Calculated properties

At the r2SCAN+rVV10//rev-vdW-DF2 level, the surface reaction BH2OC(CF3)(CHC(CF3)(O))(ads) → hfac(ads) + BH2(ads) on Ir(111) (hfac: hexafluoroacetylacetonate) (remark: not checked against measurements; a bond is so stretched that an adsorbate may be little more than its pieces; a lower, chelated state may have been missed) shows a reaction energy E_rxn, non-interacting separate adsorbates of 0.21 eV.